{"compound": "TiTaO4", "space_group": "Pc", "method": "r²SCAN+U", "largest atomic moment [μB]": 0.68, "magnetisation [T]": 0.00, "lead of parallel spins over the best other order [meV per magnetic atom]": -1.8}
{"compound": "MgGa(BO3)(CO3)", "space_group": "P2/c", "method": "r²SCAN+rVV10", "formation energy [eV/atom]": -2.31}
{"compound": "BaCu2 (0001)", "space_group": "P6/mmm", "method": "r2SCAN", "surface energy [J/m2]": 0.81}
{"compound": "WMoSe2S2", "space_group": "P-6m2", "system": "carriers: holes", "method": "PBEsol, with HSE06's band energies", "acoustic phonons' share of the holes' resistance, to the nearest 5% [%]": 40, "holes' density-of-states mass on HSE06's bands [mₑ]": 0.90}
{"compound": "ThH2S", "space_group": "Pmmn", "method": "r2SCAN", "bulk modulus [GPa]": 77}
{"compound": "Bi2ZrTiO7 (110)", "space_group": "P41", "method": "r2SCAN", "surface energy [J/m2]": 0.87}
{"compound": "KSrSi2O6", "space_group": "Fm-3m", "method": "r2SCAN", "root-mean-square Fermi velocity [10⁵ m/s]": 2.59, "plasma frequency along a [eV]": 2.61, "plasma frequency along b [eV]": 2.61, "plasma frequency along c [eV]": 2.61}
{"compound": "BaB6", "space_group": "Pm-3m", "method": "r2SCAN", "bulk modulus [GPa]": 150}